Simulation summary

## MoTiNb₂ in Fm-3m
rSCAN results
mean atomic volume: 16.9 Å^3/atom

## Mo₂HfSi₆ in C222
MS2 results
mean atomic volume: 14.1 Å^3/atom

## V₂Ca₂O₇ in C2/m
PET-MAD-S 1.6+D3(BJ) (machine-learned potential) results
mean atomic volume: 14.5 Å^3/atom

## HfMgF₆ in Fm-3m
SCAN results
E_form: -3.96 eV/atom

## La2MnCoSi6 in Amm2, -1.5% biaxial strain in the (001) plane
HSE06 results
mean atomic volume: 16.5 Å^3/atom

## B₅N₃Sb₂ in Imm2
r2SCAN results
density of states within about 0.2 eV of the Fermi energy: 0.140 states/eV per atom

## Zn7Se4S2Te in Cm
PBEsol+D3(BJ) results
electron effective mass m*: 0.11 m₀

## ZnLiRbF₆ in P312
PET-MAD-S 1.6 (machine-learned potential) results
softest optical mode frequency at q = 0 (negative if unstable): 69.51 1/cm

## Mg3Sc4Ir in P4/mmm
PBEsol results
density of states within about 0.2 eV of the Fermi energy: 0.934 states/eV per atom
spin polarisation in the vicinity of the Fermi level: 3.41 %

## In₂ScKI₅Cl in P1
r2SCAN results
mean atomic volume: 42.3 Å^3/atom

## BaIn2TeSe3 in C2, -3% biaxial strain in the (100) plane
PBEsol results
low-frequency dielectric constant: 12.9

## MoScN₃ in Pmc2₁
PBEsol results
electron effective mass m*: 0.64 m₀